{"formula": "GaAl2BN4", "sg": "I-4, #82", "xc": "DFT-PBEsol", "elastic stiffness coefficient c13 [GPa]": 175.4, "elastic stiffness coefficient c33 [GPa]": 336.3, "elastic stiffness coefficient c44 [GPa]": 202.0, "Hill-averaged Poisson ratio": 0.241, "empirically estimated Vickers hardness [GPa]": 21.82, "longitudinal wave velocity of the polycrystalline aggregate [km/s]": 10.02}
{"formula": "CrMoPd8", "sg": "P4/m", "xc": "DFT-PBEsol", "remark": "not the ground state", "elastic stiffness coefficient c13 [GPa]": 172.7, "elastic stiffness coefficient c33 [GPa]": 273.9, "elastic stiffness coefficient c44 [GPa]": 116.2, "highest spin moment of any atom [μ_B]": 2.759, "Hill-averaged Poisson ratio": 0.322, "longitudinal wave velocity of the polycrystalline aggregate [km/s]": 5.239}
{"formula": "ZnCN2", "sg": "I-4m2, #119", "xc": "DFT (LDA)", "elastic stiffness coefficient c13 [GPa]": 104.3, "elastic stiffness coefficient c33 [GPa]": 340.2, "elastic stiffness coefficient c44 [GPa]": 6.19, "Hill-averaged Poisson ratio": 0.411, "longitudinal wave velocity of the polycrystalline aggregate [km/s]": 5.945, "polycrystalline transverse sound velocity [km/s]": 2.315}
{"formula": "AuCu2VSe4", "sg": "P-42m, #111", "xc": "DFT-PBEsol", "elastic stiffness coefficient c13 [GPa]": 21.42, "elastic stiffness coefficient c33 [GPa]": 80.78, "elastic stiffness coefficient c44 [GPa]": 16.22, "Hill-averaged Poisson ratio": 0.277, "longitudinal wave velocity of the polycrystalline aggregate [km/s]": 3.246, "polycrystalline transverse sound velocity [km/s]": 1.804}
{"formula": "TlInCl3", "sg": "R3, #146", "xc": "DFT-PBEsol", "elastic stiffness coefficient c13 [GPa]": 15.93, "elastic stiffness coefficient c33 [GPa]": 15.95, "elastic stiffness coefficient c44 [GPa]": 8.30, "Hill-averaged Poisson ratio": 0.386, "longitudinal wave velocity of the polycrystalline aggregate [km/s]": 2.292, "polycrystalline transverse sound velocity [km/s]": 0.987}
{"formula": "CaYZn", "sg": "I4mm", "xc": "DFT-HSE06", "elastic stiffness coefficient c13 [GPa]": 22.11, "elastic stiffness coefficient c33 [GPa]": 61.63, "elastic stiffness coefficient c44 [GPa]": 29.03, "Hill-averaged Poisson ratio": 0.202, "longitudinal wave velocity of the polycrystalline aggregate [km/s]": 4.389, "polycrystalline transverse sound velocity [km/s]": 2.681}
{"formula": "CuCd2GaTe4", "sg": "I-4, #82", "xc": "HSE12s", "elastic stiffness coefficient c13 [GPa]": 36.10, "elastic stiffness coefficient c33 [GPa]": 59.71, "elastic stiffness coefficient c44 [GPa]": 26.64, "Hill-averaged Poisson ratio": 0.307, "longitudinal wave velocity of the polycrystalline aggregate [km/s]": 3.514, "polycrystalline transverse sound velocity [km/s]": 1.854}
{"formula": "TiSiC2", "sg": "R3m, #160", "xc": "DFT-PBEsol", "elastic stiffness coefficient c13 [GPa]": 102.1, "elastic stiffness coefficient c33 [GPa]": 372.8, "elastic stiffness coefficient c44 [GPa]": 23.47, "Hill-averaged Poisson ratio": 0.349}
{"formula": "ScGaAlN3", "sg": "I4mm, #107", "xc": "DFT-PBEsol", "elastic stiffness coefficient c13 [GPa]": 159.5, "elastic stiffness coefficient c33 [GPa]": 377.4, "elastic stiffness coefficient c44 [GPa]": 196.2, "Hill-averaged Poisson ratio": 0.216, "longitudinal wave velocity of the polycrystalline aggregate [km/s]": 9.107, "polycrystalline transverse sound velocity [km/s]": 5.484}
{"formula": "Cd3Zn2SeTe4", "sg": "R3m, #160", "xc": "DFT-PBEsol", "elastic stiffness coefficient c13 [GPa]": 30.57, "elastic stiffness coefficient c33 [GPa]": 80.88, "elastic stiffness coefficient c44 [GPa]": 15.28, "Hill-averaged Poisson ratio": 0.331, "longitudinal wave velocity of the polycrystalline aggregate [km/s]": 3.466, "polycrystalline transverse sound velocity [km/s]": 1.740}
{"formula": "Na2BaSrAs2", "sg": "P-4m2, #115", "xc": "N12", "elastic stiffness coefficient c13 [GPa]": 14.83, "elastic stiffness coefficient c33 [GPa]": 56.15, "elastic stiffness coefficient c44 [GPa]": 8.53, "Hill-averaged Poisson ratio": 0.306, "longitudinal wave velocity of the polycrystalline aggregate [km/s]": 3.529, "polycrystalline transverse sound velocity [km/s]": 1.867}
{"formula": "NbS", "sg": "P-6m2", "xc": "DFT-r2SCAN", "elastic stiffness coefficient c13 [GPa]": 123.0, "elastic stiffness coefficient c33 [GPa]": 386.7, "elastic stiffness coefficient c44 [GPa]": 118.9, "Hill-averaged Poisson ratio": 0.262, "longitudinal wave velocity of the polycrystalline aggregate [km/s]": 7.051, "polycrystalline transverse sound velocity [km/s]": 4.003}
{"formula": "Ti2Pt2GeSi", "sg": "P-4m2", "xc": "DFT-PBEsol", "elastic stiffness coefficient c13 [GPa]": 144.0, "elastic stiffness coefficient c33 [GPa]": 235.8, "elastic stiffness coefficient c44 [GPa]": 91.12, "Hill-averaged Poisson ratio": 0.325, "longitudinal wave velocity of the polycrystalline aggregate [km/s]": 5.273, "polycrystalline transverse sound velocity [km/s]": 2.686}
{"formula": "CsRb3Se2", "sg": "P-4m2, #115", "xc": "DFT-PBEsol", "elastic stiffness coefficient c13 [GPa]": 9.59, "elastic stiffness coefficient c33 [GPa]": 25.72, "elastic stiffness coefficient c44 [GPa]": 5.39, "Hill-averaged Poisson ratio": 0.313, "longitudinal wave velocity of the polycrystalline aggregate [km/s]": 2.598, "polycrystalline transverse sound velocity [km/s]": 1.355}
{"formula": "RbLi2SeCl", "sg": "I4mm, #107", "xc": "DFT-PBEsol", "elastic stiffness coefficient c13 [GPa]": 8.78, "elastic stiffness coefficient c33 [GPa]": 24.97, "elastic stiffness coefficient c44 [GPa]": 1.73}
{"formula": "RbNaCdSnS4", "sg": "I-4, #82", "xc": "DFT-PBEsol", "elastic stiffness coefficient c13 [GPa]": 19.38, "elastic stiffness coefficient c33 [GPa]": 23.41, "elastic stiffness coefficient c44 [GPa]": 12.00, "Hill-averaged Poisson ratio": 0.311, "longitudinal wave velocity of the polycrystalline aggregate [km/s]": 3.449, "polycrystalline transverse sound velocity [km/s]": 1.807}
{"formula": "KNa2BiBr6", "sg": "R3, #146", "xc": "DFT (LDA)", "elastic stiffness coefficient c13 [GPa]": 17.15, "elastic stiffness coefficient c33 [GPa]": 25.44, "elastic stiffness coefficient c44 [GPa]": 6.81, "Hill-averaged Poisson ratio": 0.391, "longitudinal wave velocity of the polycrystalline aggregate [km/s]": 2.556, "polycrystalline transverse sound velocity [km/s]": 1.080}
{"formula": "IrPt2Zn", "sg": "P4/mmm, #123", "xc": "DFT-PBEsol", "elastic stiffness coefficient c13 [GPa]": 214.9, "elastic stiffness coefficient c33 [GPa]": 363.4, "elastic stiffness coefficient c44 [GPa]": 130.9, "Drude plasma energy ħω_p averaged over directions [eV]": 6.319, "Drude ħω_p (ab-plane component) [eV]": 6.307, "free-carrier plasma energy in the c direction [eV]": 6.342}
{"formula": "ScPt2Cu", "sg": "I4/mmm, #139", "xc": "DFT-PBEsol", "elastic stiffness coefficient c13 [GPa]": 157.1, "elastic stiffness coefficient c33 [GPa]": 253.4, "elastic stiffness coefficient c44 [GPa]": 93.11, "Drude plasma energy ħω_p averaged over directions [eV]": 5.049, "Drude ħω_p (ab-plane component) [eV]": 4.845, "free-carrier plasma energy in the c direction [eV]": 5.435}
{"formula": "NbZn2Si", "sg": "P4/mmm, #123", "xc": "DFT-PBEsol", "elastic stiffness coefficient c13 [GPa]": 124.0, "elastic stiffness coefficient c33 [GPa]": 167.6, "elastic stiffness coefficient c44 [GPa]": 83.22, "Drude plasma energy ħω_p averaged over directions [eV]": 5.992, "Drude ħω_p (ab-plane component) [eV]": 6.425, "free-carrier plasma energy in the c direction [eV]": 5.016}
{"formula": "Ni2CuSi", "sg": "I4/mmm", "xc": "DFT-PBEsol", "elastic stiffness coefficient c13 [GPa]": 203.3, "elastic stiffness coefficient c33 [GPa]": 256.9, "elastic stiffness coefficient c44 [GPa]": 115.5, "Drude plasma energy ħω_p averaged over directions [eV]": 6.613, "Drude ħω_p (ab-plane component) [eV]": 5.635, "free-carrier plasma energy in the c direction [eV]": 8.226}
{"formula": "BaPdHgGa", "sg": "R3m, #160", "xc": "DFT-HSE06", "elastic stiffness coefficient c13 [GPa]": 33.89, "elastic stiffness coefficient c33 [GPa]": 61.15, "elastic stiffness coefficient c44 [GPa]": 14.14, "Hill-averaged Poisson ratio": 0.349, "longitudinal wave velocity of the polycrystalline aggregate [km/s]": 2.949, "polycrystalline transverse sound velocity [km/s]": 1.420}
{"formula": "LiScO2", "sg": "I-42d, #122", "xc": "DFT-PBEsol", "elastic stiffness coefficient c13 [GPa]": 67.81, "elastic stiffness coefficient c33 [GPa]": 133.3, "elastic stiffness coefficient c44 [GPa]": 43.90, "Hill-averaged Poisson ratio": 0.359}
{"formula": "TlCdInCl6", "sg": "P312, #149", "xc": "DFT-PBEsol", "elastic stiffness coefficient c13 [GPa]": 14.46, "elastic stiffness coefficient c33 [GPa]": 17.80, "elastic stiffness coefficient c44 [GPa]": 8.13, "Hill-averaged Poisson ratio": 0.339, "longitudinal wave velocity of the polycrystalline aggregate [km/s]": 2.694, "polycrystalline transverse sound velocity [km/s]": 1.328}